Calculated properties

* Bi1 S2 Tl1 (R$\bar{3}$m), neutral antisite bismuth on the thallium sublattice ($\mathrm{Bi_{Tl}}$), (0001)-oriented, in-plane biaxial strain of +1.5%, supercell size 28 atoms: DFT-PBE average displacement of first-nearest-neighbor atoms away from the defect site -0.253 Å, maximum change in position of a host atom 0.266 Å
* hexagonal GeO$_{2}$, neutral germanium vacancy defect ($\mathrm{Vac_{Ge}}$), supercell of 27 atoms: DFT (LDA) average displacement of first-nearest-neighbor atoms away from the defect site -0.248 Å, maximum change in position of a host atom 0.663 Å
* Al1 Sb1 (Cmcm), neutral aluminum vacancy defect ($\mathrm{Vac_{Al}}$), supercell of 32 atoms: DFT-PBEsol average displacement of first-nearest-neighbor atoms away from the defect site -0.019 Å, maximum change in position of a host atom 0.140 Å
* F8 Fe1 Mg3 (Cmmm), neutral fluorine vacancy defect ($\mathrm{Vac_{F}}$) (site 3 of 3), supercell of 24 atoms: DFT-PBEsol average displacement of first-nearest-neighbor atoms away from the defect site -0.047 Å, maximum change in position of a host atom 0.289 Å
* Co1 Pd1 Te4 (P2/m), neutral antisite palladium on the cobalt sublattice ($\mathrm{Pd_{Co}}$), biaxial ε$_{∥}$ = -1.6% in (001) ∥ {10-10}_hex of the parent lattice, cell size 24 atoms: DFT (LDA) average displacement of first-nearest-neighbor atoms away from the defect site 0.145 Å, maximum change in position of a host atom 0.160 Å
* Ge1 O6 Si2 (C2), neutral germanium vacancy defect ($\mathrm{Vac_{Ge}}$), supercell of 36 atoms: DFT-r2SCAN average displacement of first-nearest-neighbor atoms away from the defect site 0.025 Å, maximum change in position of a host atom 0.178 Å
* C2 Hf1 Si1 (P3m1), neutral carbon vacancy defect ($\mathrm{Vac_{C}}$) (site 2 of 6), supercell of 36 atoms: DFT-PBEsol average displacement of first-nearest-neighbor atoms away from the defect site 0.041 Å, maximum change in position of a host atom 0.205 Å
* Cr1 Ta1 V4 (F$\bar{4}$3m), neutral antisite chromium on the vanadium sublattice ($\mathrm{Cr_{V}}$), supercell of 24 atoms: DFT-PBE average displacement of first-nearest-neighbor atoms away from the defect site -0.027 Å, maximum change in position of a host atom 0.031 Å
* Pt1 Rh1 (R$\bar{3}$m), neutral platinum vacancy defect ($\mathrm{Vac_{Pt}}$), supercell of 32 atoms: DFT-r2SCAN average displacement of first-nearest-neighbor atoms away from the defect site -0.059 Å, maximum change in position of a host atom 0.093 Å
* Au (I4/mmm), neutral Au vacancy, under +1.6% of biaxial strain in the (001) plane, 27-atom cell: DFT-PBEsol average displacement of first-nearest-neighbor atoms away from the defect site -0.050 Å, maximum change in position of a host atom 0.062 Å
* Ge2 Sb2 Te5 (Cm), neutral germanium vacancy defect ($\mathrm{Vac_{Ge}}$) (site 1 of 2), supercell of 36 atoms: DFT-PBEsol average displacement of first-nearest-neighbor atoms away from the defect site -0.058 Å, maximum change in position of a host atom 0.440 Å
* ordered WS$_{0.25}$Se$_{1.75}$ (P3m1), neutral antisite sulfur on the tungsten sublattice ($\mathrm{S_{W}}$) (site 1 of 4), supercell of 36 atoms: rev-vdW-DF2 average displacement of first-nearest-neighbor atoms away from the defect site 0.079 Å, maximum change in position of a host atom 0.160 Å
* Y2Sc3N5 (C2/m), neutral N-on-Sc antisite (site 2 of 2), 30-atom cell: DFT-r2SCAN average displacement of first-nearest-neighbor atoms away from the defect site 0.153 Å, maximum change in position of a host atom 0.228 Å
* In2PAs (Pm), neutral As-on-In antisite (site 6 of 6), 24-atom cell: DFT-PBEsol average displacement of first-nearest-neighbor atoms away from the defect site -0.023 Å, maximum change in position of a host atom 0.054 Å
* K1 Ni2 Se2 (I4/mmm), neutral potassium vacancy defect ($\mathrm{Vac_{K}}$), supercell of 25 atoms: DFT-PBEsol average displacement of first-nearest-neighbor atoms away from the defect site -0.015 Å, maximum change in position of a host atom 0.096 Å
* Hg1 Mg2 Se1 Te2 (I$\bar{4}$m2), neutral magnesium vacancy defect ($\mathrm{Vac_{Mg}}$), (001) biaxial strain ε = +2.4% (indexed on the ordered crystal's axes), 30 atoms per cell: DFT-PBEsol average displacement of first-nearest-neighbor atoms away from the defect site -0.151 Å, maximum change in position of a host atom 0.384 Å
* WTi3Si3Ge (Pm), neutral Ge-on-W antisite, 32-atom cell: DFT-r2SCAN average displacement of first-nearest-neighbor atoms away from the defect site 0.056 Å, maximum change in position of a host atom 0.481 Å
* ordered Hf$_{0.5}$Zr$_{0.5}$SiO$_{4}$ (I$\bar{4}$m2), neutral silicon vacancy defect ($\mathrm{Vac_{Si}}$) (site 1 of 2), supercell of 36 atoms: DFT-PBEsol average displacement of first-nearest-neighbor atoms away from the defect site 0.046 Å, maximum change in position of a host atom 0.080 Å
* ordered Sn$_{0.1}$Ge$_{0.7}$Si$_{0.2}$ (Cm), neutral antisite germanium on the tin sublattice ($\mathrm{Ge_{Sn}}$), supercell of 40 atoms: DFT-r2SCAN average displacement of first-nearest-neighbor atoms away from the defect site -0.124 Å, maximum change in position of a host atom 0.151 Å
* γ-Ge3N4 (Fd-3m), neutral Ge vacancy (6-fold site), 28-atom cell: DFT-PBE average displacement of first-nearest-neighbor atoms away from the defect site 0.130 Å, maximum change in position of a host atom 0.134 Å
* Sn2Ge5Si5 (P3m1), neutral Ge vacancy (site 1 of 5), 36-atom cell: DFT-PBE average displacement of first-nearest-neighbor atoms away from the defect site -0.252 Å, maximum change in position of a host atom 0.366 Å
* Bi1 S3 Sb1 (P$\bar{1}$), neutral antisite sulfur on the antimony sublattice ($\mathrm{S_{Sb}}$), supercell of 30 atoms: PBE+D3(BJ) average displacement of first-nearest-neighbor atoms away from the defect site 0.022 Å, maximum change in position of a host atom 0.444 Å
* ordered Ge$_{0.25}$Si$_{0.75}$ (P1), neutral silicon vacancy defect ($\mathrm{Vac_{Si}}$) (site 2 of 9), supercell of 24 atoms: DFT-PBEsol average displacement of first-nearest-neighbor atoms away from the defect site -0.191 Å, maximum change in position of a host atom 0.541 Å
* Cd1 Na2 Sn1 (P6$_{3}$/mmc), neutral sodium vacancy defect ($\mathrm{Vac_{Na}}$), supercell of 32 atoms: DFT-PBEsol average displacement of first-nearest-neighbor atoms away from the defect site -0.162 Å, maximum change in position of a host atom 0.568 Å
* AlIn2GaO6 (P-6m2), neutral Al-on-Ga antisite, 40-atom cell: DFT-PBE average displacement of first-nearest-neighbor atoms away from the defect site -0.056 Å, maximum change in position of a host atom 0.059 Å
* C1 Ge5 Si6 (P3m1), neutral germanium vacancy defect ($\mathrm{Vac_{Ge}}$) (site 1 of 5), supercell of 36 atoms: DFT-PBE average displacement of first-nearest-neighbor atoms away from the defect site -0.430 Å, maximum change in position of a host atom 0.455 Å
* Al2 Ga1 Sb3 (P3m1), neutral gallium vacancy defect ($\mathrm{Vac_{Ga}}$), supercell of 24 atoms: DFT-PBEsol average displacement of first-nearest-neighbor atoms away from the defect site -0.299 Å, maximum change in position of a host atom 0.395 Å
* ordered MoS$_{0.5}$Se$_{1.5}$ (P3m1), neutral selenium vacancy defect ($\mathrm{Vac_{Se}}$) (site 3 of 3), supercell of 24 atoms: PBE+D3(BJ) average displacement of first-nearest-neighbor atoms away from the defect site -0.032 Å, maximum change in position of a host atom 0.044 Å
* Hf2TiVO8 (Cmm2), neutral V-on-Hf antisite (site 2 of 2), 24-atom cell: DFT-PBEsol average displacement of first-nearest-neighbor atoms away from the defect site -0.094 Å, maximum change in position of a host atom 0.150 Å
* ordered Sn$_{0.125}$Si$_{0.375}$Ge$_{0.5}$ (R3m), neutral germanium vacancy defect ($\mathrm{Vac_{Ge}}$) (site 4 of 4), supercell of 32 atoms: DFT-PBE average displacement of first-nearest-neighbor atoms away from the defect site -0.341 Å, maximum change in position of a host atom 0.409 Å
* ZrTiC2 (R-3m), neutral Ti-on-Zr antisite, 28-atom cell: DFT-PBEsol average displacement of first-nearest-neighbor atoms away from the defect site -0.060 Å, maximum change in position of a host atom 0.061 Å
* ordered W$_{0.75}$Mo$_{0.25}$Se$_{1.25}$Te$_{0.75}$ (P3m1), neutral tellurium vacancy defect ($\mathrm{Vac_{Te}}$) (site 1 of 3), supercell of 36 atoms: rev-vdW-DF2 average displacement of first-nearest-neighbor atoms away from the defect site -0.201 Å, maximum change in position of a host atom 0.238 Å